Simulation summary

Ru(0001), with a quarter layer of O in hcp hollows (2×2), F atom (bonded to Ru of the surface; one of 2 alike) of reacted F2 (split into 2 × F (on Ru)), coverage 0.99 per nm²; r2SCAN ΔSCF on r2SCAN+rVV10 geometries (remark: not checked against measurements; other products may be lower); F 1s binding energy shift relative to F bonded to F in gas-phase F2, after adding the work function of the adsorbate-free surface: -9.57 eV; initial-state component of the F 1s binding-energy shift with respect to F bonded to one other F in the free F2 molecule (vacuum-referenced by adding the adsorbate-free surface's work function): -4.37 eV; screening contribution to the F 1s binding energy shift vs. F bonded to F in gaseous F2 (adsorbate-free surface work function added): -5.20 eV
bare Si(100), with buckled dimers (p(2×2)), F atom (in F3Si; bonded to Si; one of 3 alike) of reacted SiF4 (split into F3Si (on Si) and F (on Si)), coverage 0.85 per nm²; r2SCAN ΔSCF on r2SCAN+rVV10 geometries (remark: not checked against measurements; other products may be lower); F 1s core-level shift with respect to Si-bound F in gaseous SiF4: -2.79 eV; ΔBE_initial(F 1s) vs. F bonded to Si in SiF4(g): -0.60 eV; screening contribution to the F 1s binding energy shift with respect to F bound to Si in gaseous SiF4: -2.19 eV